First-principles data

linear response in PBEsol run on B2 Mg1 Ni3 (space group P6₂22, no. 180) finished: electron-phonon coupling λ = 0.10
linear response in PBEsol run on As2 Te2 Ti3 (space group R3̄m, no. 166) finished: electron-phonon coupling λ = 0.41
linear response in PBEsol run on Re1 Ru1 (space group Pmma, no. 51) finished: electron-phonon coupling λ = 0.49
linear response in PBEsol run on N1 Ti1 finished: electron-phonon coupling λ = 0.66
linear response in PBEsol run on Ac2AgCd (space group Fm-3m) finished: electron-phonon coupling λ = 0.72
linear response in PBEsol run on Ca2 Cu4 Zr1 (space group R3̄m, no. 166) finished: electron-phonon coupling λ = 0.47
linear response in PBEsol run on Nd1 Sb1 Te1 (space group P4/nmm, no. 129) finished: electron-phonon coupling λ = 0.26
linear response in PBEsol run on Ba2N (space group R-3m) finished: electron-phonon coupling λ = 0.54